First-principles data

Compound & Case & Functional & Remark & Result \\
\hline
(001)-(2×1) surface of Si, clean away from the reaction site & reaction SnH3* → SnH2* + H* (decomposition of an adsorbed fragment; the group's H moves to a surface Si atom that is three or more bonds from its site, and its Sn atom bonds to a surface Si atom that is two bonds from its site) at the two atoms of one dimer (Si-SnH3 and Si-H), cell cross-section 2.36 nm² parallel to the surface & r2SCAN+rVV10 & this method missed its lab check on barriers; a state with two lone dangling bonds may have a lower, spin-polarized form & ΔE‡ 0.18 eV; barrier for the reverse reaction 1.39 eV \\
H-terminated 4H-SiC(0001) (one H per surface Si atom) & etch step (*C)3Si• + BCl3(g) → (*C)3SiCl + BCl2(g) (the dangling bond taking Cl from BCl3), computational cell spanning 0.98 nm² in the surface plane & RPBE//r2SCAN+rVV10 & r2SCAN+rVV10 missed its lab check on barriers; on the hexagonally stacked one of this polytype's two terraces; semilocal DFT tends to lower or remove radicals' barriers & energy barrier from the adsorbed reactants to the transition state 0.88 eV; E$_{TS}$ (relative to separated reactants) 1.01 eV; reverse activation barrier with respect to the adsorbed final state 0.31 eV; overall E$_{a}$ (max. rise from any state to a later one, incl. desorption) 1.01 eV \\
GaN(0001):Cl (3 Cl per 4 top Ga) & etch step *GaCl + HF(g) → *GaCl-F + H (on 1 N) (HF splitting its H-F bond), initial first coordination shell of one Ga: N at 1.94, 1.95, 1.97 Å and Cl at 2.17 Å, in-plane cell area 1.05 nm² & RPBE//r2SCAN+rVV10 & not checked against measurements; a barrierless path may exist; a higher saddle may lie on the way; the polar slab has an unscreened field; the saddle covers only a later part of the step & intrinsic activation energy (relative to the adsorbed reactant) 1.58 eV; E$_{TS}$ relative to the separated reactants 1.81 eV; overall activation energy, taken as the largest climb from any state to a later one 1.81 eV \\
Ge(111), with one H on each top Ge atom & reaction Ge-H* + SiH3(NiPr2) → Ge-SiH3* + HNiPr2 (ligand exchange on a hydrogen-ended surface), 1.25 nm² cell & rev-vdW-DF2//r2SCAN+rVV10 & not checked against measurements; a lower path may exist & activation barrier from the adsorbed state 0.61 eV; TS energy vs. separated reactants 0.21 eV; E$_{b}$,rev referenced to the adsorbed products 0.53 eV; effective energy barrier including the desorption step (largest climb from any state to any later state) 0.61 eV \\
amorphous SiOCN containing 11 atomic percent hydrogen (modeled as Si$_{40}$O$_{40}$N$_{18}$C$_{10}$H$_{14}$) & reaction Si-C + HCl → Si-Cl + H-C of one molecule with one Si-C bond, a single 1.98 Å bond, picked for its low TS energy, between the attacked Si (bound to 3 O, 1 C) and the leaving C (bound to 2 H, 2 Si, angles to the bond 101°, 102°, 140°) & r2SCAN on r2SCAN+rVV10 geometries & barely checked against measurements; the glass is a bond-switching model; probably about 0.2 eV too low, to judge by coupled cluster on molecules; a higher saddle may lie on the way & barrier to reaction from the molecule's energetically most favourable state beside the bond 0.55 eV \\
amorphous SiO2 with 4.1 F per nm² & ligand transfer F* + SiCl(CH3)3 → Cl* + SiF(CH3)3, which hands Cl to a top Si atom (originally bonded to 3 O and 1 F), 1.45 nm² cell & HSE06-D3(BJ)//r2SCAN+rVV10 & r2SCAN+rVV10 missed its lab check on barriers; one patch of a glass that a learned potential made; the surface is metastable, as it has a lower form & intrinsic activation energy (relative to the adsorbed reactant) 1.84 eV; E$_{TS}$ relative to the separated reactants 1.35 eV; reverse barrier height referenced to the adsorbed products 1.41 eV; overall activation barrier including product desorption (maximum energy increase from any state to a subsequent one) 1.84 eV \\
bare Co(0001) & reaction TiCl2* → TiCl* + Cl* (further dissociation; following TiCl4 → TiCl3* + Cl* and then TiCl3* → TiCl2* + Cl*; the grafted Ti is bonded to four Co of the surface), 0.84 nm² cell & rev-vdW-DF2//r2SCAN+rVV10 & not checked against measurements & ΔE‡ 0.64 eV; barrier for the reverse reaction 0.09 eV \\
hydroxylated α-Al$_{2}$O$_{3}$(0001) with 15.3 bridging OH/nm² & reaction O-H* + (O)2AlEt* → (O)3Al* + C2H6 (later ligand exchange; following O-H* + AlEt3 → O-AlEt2* + C2H6 and then O-H* + O-AlEt2* → (O)2AlEt* + C2H6; the grafted Al is bonded to two O and one OH of the surface), cell cross-section 1.37 nm² parallel to the surface & r2SCAN+rVV10 & this method missed its lab check on barriers & ΔE‡ 1.04 eV; E$_{b}$,rev referenced to the adsorbed products 1.31 eV \\
bridged organosilica glass (SiCOH) with 25% CH$_{2}$ and 75% O bridges (simulated as Si$_{32}$C$_{16}$O$_{48}$H$_{32}$) & reaction Si-O + CH3OH → Si-OCH3 + H-O of one molecule with one Si-O bond, at the bond site of the lowest-energy saddle point identified & rev-vdW-DF2 on r2SCAN+rVV10 geometries & barely checked against measurements; the glass is a bond-switching model; probably about 0.2 eV too low, to judge by coupled cluster on molecules & barrier to reaction from the molecule's energetically most favourable state beside the bond 1.19 eV \\
clean InAs(110) & reaction Ti(NMe2)4 → Ti(NMe2)3* + NMe2* (dissociative adsorption), cell cross-section 1.57 nm² parallel to the surface & rev-vdW-DF2//r2SCAN+rVV10 & r2SCAN+rVV10 missed its lab check on barriers; a higher saddle may lie on the way; the saddle covers only a later part of the step & activation barrier from the adsorbed state 0.54 eV; TS energy vs. separated reactants -0.46 eV; overall reaction barrier, maximum energy rise from any state to a subsequent state 0.54 eV \\
hydroxylated h-La$_{2}$O$_{3}$(0001) with 10.0 OH/nm² & reaction O-H* + O-Zr(NMe2)3* → (O)2Zr(NMe2)2* + HNMe2 (later ligand exchange; following O-H* + Zr(NMe2)4 → O-Zr(NMe2)3* + HNMe2; the grafted Zr is bonded to one O and two OH of the surface), cell cross-section 1.20 nm² parallel to the surface & rev-vdW-DF2//r2SCAN+rVV10 & r2SCAN+rVV10 missed its lab check on barriers & ΔE‡ 0.21 eV; E$_{b}$,rev referenced to the adsorbed products 0.74 eV; effective energy barrier including the desorption step (largest climb from any state to any later state) 0.59 eV \\
hydroxylated monoclinic ZrO$_{2}$(001) surface bearing 7.5 bridging OH per nm² & reaction O-TiCl3* + H2O → O-TiCl2(OH)* + HCl (co-reactant's ligand exchange; following O-H* + TiCl4 → O-TiCl3* + HCl; the grafted Ti is bonded to two O and one OH of the surface), calculated in a cell of 1.07 square nanometers & HSE06-D3(BJ)//r2SCAN+rVV10 & r2SCAN+rVV10 missed its lab check on barriers; a lower path may exist; the barrier may be largely the molecule's release from another site & E$_{a}$ (from the adsorbed state) 1.70 eV; energy of the transition state with respect to the infinitely separated reactants 0.49 eV; reverse activation barrier from an intermediate 0.79 eV \\
β-Si$_{3}$N$_{4}$(10$\bar{1}$0) with a mixed termination of 4.5 NH$_{2}$ nm⁻² and 4.5 NH nm⁻² & etch step (*N)SiF3 + HF(g) + H2O(g) → *NH + H2O(g) + SiF4(g) (HF breaking the last Si-N back bond, with H2O as the proton's relay; once the site has reacted with 2 HF; the site also has a dative bond to *NH2), computational cell spanning 1.32 nm² in the surface plane & RPBE//r2SCAN+rVV10 & r2SCAN+rVV10 missed its lab check on barriers & energy barrier from the adsorbed reactants to the transition state 1.19 eV; E$_{TS}$ (relative to separated reactants) 0.49 eV; reverse activation barrier with respect to the adsorbed final state 1.80 eV; overall E$_{a}$ (max. rise from any state to a later one, incl. desorption) 1.19 eV \\
amorphous Si2N2O with 1.7 NH2, 3.4 OH and 3.4 NH per nm² & etch step (*N)(*O)2Si(NH2) + HF(g) + HF(g) → (*O)2SiF(NH2) + *NH + HF(g) (HF breaking the Si-N back bond, with a second HF as the proton's relay), at the Si that starts bonded to O at 1.63, O at 1.64, N at 1.71 and N at 1.72 Å, whose 1.72 Å bond breaks, 1.18 nm² cell & RPBE//r2SCAN+rVV10 & r2SCAN+rVV10 missed its lab check on barriers; a higher saddle may lie on the way; its edge-sharing tetrahedra may be unusually reactive; one patch of a glass that a learned potential made; one site of one small amorphous model; the saddle covers only part of the step; the surface is metastable, as it has a lower form & energy barrier from the adsorbed reactants to the transition state 1.00 eV; E$_{TS}$ (relative to separated reactants) -0.02 eV; reverse activation energy from an intermediate 0.42 eV; overall E$_{a}$ (max. rise from any state to a later one, incl. desorption) 1.00 eV \\
clean Si(001)-2×1, strained by +3.0% in its plane & reaction In (second layer) + Si (top layer) → In (top layer) + Si (second layer) (direct exchange between the top two layers; the two bonded atoms swap places directly, with no adatom or vacancy to help), 2.51 nm² cell & RPBE//r2SCAN+rVV10 & not checked against measurements; a bare dimer is flat rather than buckled in some state; its electronic state is in doubt; on this stretched face a flat dimer may be lower & ΔE‡ 0.83 eV; barrier for the reverse reaction 1.50 eV \\
Si$_{0.5}$Ge$_{0.5}$(100)(2×1) with two H per dimer (one on each atom) & etch step (*Ge)(*Si)SiH2 → the surface without it + SiH2(g) (SiH2 leaving; once the site has reacted with 1 H2), at the Si that starts bonded to H at 1.49, H at 1.49, Si at 2.35 and Ge at 2.39 Å, whose 2.39 Å bond breaks, whose 2.35 Å bond breaks, 1.22 nm² cell & rev-vdW-DF2//r2SCAN+rVV10 & r2SCAN+rVV10 missed its lab check on barriers; no saddle was found; one random arrangement of the alloy & E$_{act}$ 4.24 eV \\
otherwise clean GaP(110) & reaction Cl* + H* → HCl(g) (recombinative desorption) at two bonded surface atoms (Ga-Cl and P-H), calculated in a cell of 1.25 square nanometers & RPBE//r2SCAN+rVV10 & r2SCAN+rVV10 missed its lab check on barriers & reaction barrier 1.36 eV; reverse activation barrier E$_{a}$,r with respect to the adsorbed products 0.33 eV; overall E$_{a}$ (max. rise from any state to a later state, incl. desorption) 1.36 eV \\
InGaZnO$_{4}$ with an amorphous structure & reaction Zn-O + H2S → Zn-SH + H-O of one molecule with one Zn-O bond, at the bond site of the lowest-energy saddle point identified & r2SCAN on r2SCAN+rVV10 geometries & barely checked against measurements; a learned potential made the glass; probably about 0.2 eV too low, to judge by coupled cluster on molecules; the search is unsure in glasses with a metal; the molecule may have easier ways to react; the attacked bond doesn't fully break; includes the molecule's move from another atom, where it may react more easily & barrier to reaction from the molecule's energetically most favourable state beside the bond 0.18 eV \\
WO$_{3}$ with an amorphous structure & reaction W-O + H2S → W-SH + H-O of one molecule with one W-O bond, at the bond site of the lowest-energy saddle point identified & r2SCAN+rVV10 & barely checked against measurements; a learned potential made the glass; its cells are open ones, with large voids; probably about 0.2 eV too low, to judge by coupled cluster on molecules; the search is unsure in glasses with a metal; the attacked bond doesn't fully break; includes the molecule's move from another atom, where it may react more easily & barrier to reaction from the molecule's energetically most favourable state beside the bond 0.53 eV \\
GaAs(100)(2×2) whose outermost As dimers each bear a single H & etch step *Ga + *AsH + HF(g) + HF(g) → *Ga-F + *AsH-H + HF(g) (HF splitting its H-F bond over Ga and AsH, with a second HF as the proton's relay), simulation cell with a 1.28 nm² cross-section parallel to the surface & rev-vdW-DF2//r2SCAN+rVV10 & not checked against measurements & intrinsic activation energy (relative to the adsorbed reactant) 0.96 eV; E$_{TS}$ relative to the separated reactants 0.22 eV; reverse activation energy from an intermediate 0.92 eV \\
(001) surface of SnF$_{4}$ & ligand transfer F* + TiCl4 → Cl* + TiFCl3, which hands Cl to a top Sn atom (originally bonded to 6 F; already with 1 Cl in place of as many F), simulation cell with a 1.65 nm² cross-section parallel to the surface & HSE06-D3(BJ)//r2SCAN+rVV10 & r2SCAN+rVV10 missed its lab check on barriers; a lower path may exist; the saddle may be that of another motion & intrinsic activation energy (relative to the adsorbed reactant) 0.79 eV; E$_{TS}$ relative to the separated reactants 0.39 eV; reverse barrier height referenced to the adsorbed products 0.11 eV \\
clean TiC(100) & etch step SF6(g) → 2 F (each on 1 Ti) + SF4 (on 1 Ti), where the SF4 is held only through its F, with no bond from its S to the surface (SF6 breaking its S-F bond), simulation cell with a 1.21 nm² cross-section parallel to the surface & r2SCAN+rVV10 & not checked against measurements; a lower path may exist & intrinsic activation energy (relative to the adsorbed reactant) 0.34 eV; E$_{TS}$ relative to the separated reactants 0.04 eV; reverse activation barrier, E$_{a}$,rev 2.83 eV; overall activation energy, taken as the largest climb from any state to a later one 0.34 eV \\
otherwise clean Ge(111)-2×2 with adatoms & reaction I* + H* → HI(g) (recombinative desorption) at an adatom and the nearest rest atom (Ge-I and Sn-H), cell cross-section 1.66 nm² parallel to the surface & rev-vdW-DF2//r2SCAN+rVV10 & r2SCAN+rVV10 missed its lab check on barriers; the saddle may be that of another motion & ΔE‡ 0.74 eV; E$_{b}$,rev referenced to the adsorbed products 0.05 eV; effective energy barrier including the desorption step (largest climb from any state to any later state) 1.01 eV \\
clean GaSb(110) surface & etch step *GaCl + HCl(g) → *GaCl-Cl + H (on 1 Sb) (HCl splitting its H-Cl bond; once the site has reacted with 1 HCl), computational cell spanning 1.58 nm² in the surface plane & r2SCAN+rVV10 & not checked against measurements; a higher saddle may lie on the way; the saddle covers only a later part of the step & energy barrier from the adsorbed reactants to the transition state 0.34 eV; E$_{TS}$ (relative to separated reactants) -0.30 eV \\
fluorinated wurtzite ZnO(0001), with 5.6 bridging F per nm² & etch step *ZnF2 + *O + HF(g) + H2O(g) → *ZnF2-F + *O-H + H2O(g), where F is shared with Zn and Zn (HF splitting its H-F bond over ZnF2 and O, with H2O as the proton's relay), simulation cell with a 1.08 nm² cross-section parallel to the surface & r2SCAN+rVV10 & not checked against measurements; a higher saddle may lie on the way; the barrier may be largely the molecule's release from another site; the polar slab has an unscreened field & intrinsic activation energy (relative to the adsorbed reactant) 1.19 eV; E$_{TS}$ relative to the separated reactants -0.99 eV \\
hydroxylated β-Ga2O3(010), with 5.8 terminal OH and 5.8 bridging OH per nm² & reaction O-Sn(tBu)(NMe2)2* + H2O → O-Sn(tBu)(NMe2)(OH)* + HNMe2 (co-reactant's ligand exchange; following O-H* + Sn(tBu)(NMe2)3 → O-Sn(tBu)(NMe2)2* + HNMe2; the grafted Sn is bonded to one O and one OH of the surface), 1.37 nm² cell & ωB97M-V//r2SCAN+rVV10 & r2SCAN+rVV10 missed its lab check on barriers; a higher saddle may lie on the way; a lower path may exist; the barrier may be largely the molecule's release from another site & activation barrier from the adsorbed state 1.23 eV; TS energy vs. separated reactants 0.46 eV; E$_{b}$,rev referenced to the adsorbed products 0.54 eV \\
H-terminated diamond(100)-(2×1) with one H per dimer atom & etch step (*C)2CH2 + H(g) → (*C)CH3 + *C• (H• breaking the C-C back bond; once the site has reacted with 1 H2), simulation cell with a 1.01 nm² cross-section parallel to the surface & HSE06-D3(BJ)//r2SCAN+rVV10 & this method missed its lab check on barriers; semilocal DFT tends to lower or remove radicals' barriers & intrinsic activation energy (relative to the adsorbed reactant) 1.54 eV; E$_{TS}$ relative to the separated reactants 1.51 eV; reverse activation barrier, E$_{a}$,rev 1.44 eV; overall activation energy, taken as the largest climb from any state to a later one 1.54 eV \\
amorphous HfF4 & ligand transfer F* + Al(C2H5)3 → C2H5* + AlF(C2H5)2, which hands C2H5 to a top Hf atom (originally bonded to 6 F), 1.39 nm² cell & r2SCAN+rVV10 & this method missed its lab check on barriers; a higher saddle may lie on the way; a lower path may exist; one site of one small amorphous model & intrinsic activation energy (relative to the adsorbed reactant) 0.39 eV; E$_{TS}$ relative to the separated reactants -1.13 eV; reverse barrier height referenced to the adsorbed products 0.76 eV \\
adsorbate-free InP(110) & reaction Te (adatom) + P (top layer) → Te (top layer) + P (adatom) (an adatom's exchange into the top layer), cell cross-section 1.47 nm² parallel to the surface & RPBE//r2SCAN+rVV10 & not checked against measurements & ΔE‡ 0.91 eV; barrier for the reverse reaction 0.68 eV \\